First-principles data

According to r2SCAN+rVV10, Ba$_{2}$CaIn$_{2}$As$_{4}$ (C2/m) (at T = 300 K) has a 50% thermal conductivity accumulation frequency of 36 1/cm and a 90% thermal conductivity accumulation frequency of 93 1/cm.
According to r2SCAN meta-GGA, ordered Mg$_{0.9375}$Zn$_{0.0625}$O (P4/mmm) (at T = 300 K) has a 50% thermal conductivity accumulation frequency of 105 1/cm and a 90% thermal conductivity accumulation frequency of 372 1/cm.
At the r2SCAN meta-GGA level, SrMgB$_{2}$O$_{5}$ (P2$_{1}$/c) (at T = 600 K) shows a 50% thermal conductivity accumulation frequency of 65 1/cm and a 90% thermal conductivity accumulation frequency of 300 1/cm.
At the r2SCAN meta-GGA level, Ba2ZnTeO6 (Fm-3m) (at 300 K) shows a 50% thermal conductivity accumulation frequency of 81 1/cm and a 90% thermal conductivity accumulation frequency of 373 1/cm.
At the r2SCAN meta-GGA level, MnAl$_{2}$Se$_{2}$S$_{2}$ (C2) (at T = 300 K) shows a 50% thermal conductivity accumulation frequency of 40 1/cm and a 90% thermal conductivity accumulation frequency of 95 1/cm.
According to r2SCAN+U, CrGeWO$_{6}$ (P4$_{2}$nm) (at T = 600 K) has a 50% thermal conductivity accumulation frequency of 80 1/cm and a 90% thermal conductivity accumulation frequency of 230 1/cm.
According to r2SCAN meta-GGA, ErZnAsO (P4/nmm) (at T = 600 K) has a 50% thermal conductivity accumulation frequency of 61 1/cm and a 90% thermal conductivity accumulation frequency of 411 1/cm.
According to r2SCAN+rVV10, SrGa2Se2S2 (Cccm) (at 600 K) has a 50% thermal conductivity accumulation frequency of 41 1/cm and a 90% thermal conductivity accumulation frequency of 137 1/cm.
According to r2SCAN+U, MgNiTi$_{2}$O$_{6}$ (R3) (at T = 600 K) has a 50% thermal conductivity accumulation frequency of 86 1/cm and a 90% thermal conductivity accumulation frequency of 216 1/cm.
At the r2SCAN meta-GGA level, LiGdCl$_{4}$ (I4$_{1}$/a) (at T = 300 K) shows a 50% thermal conductivity accumulation frequency of 31 1/cm and a 90% thermal conductivity accumulation frequency of 111 1/cm.
At the r2SCAN+U level, BaMnGaF7 (C2/c) (at 300 K) shows a 50% thermal conductivity accumulation frequency of 39 1/cm and a 90% thermal conductivity accumulation frequency of 274 1/cm.
According to r2SCAN meta-GGA, Ag$_{2}$Cr$_{3}$SbS$_{8}$ (R$\bar{3}$m) (at T = 600 K) has a 50% thermal conductivity accumulation frequency of 43 1/cm and a 90% thermal conductivity accumulation frequency of 164 1/cm.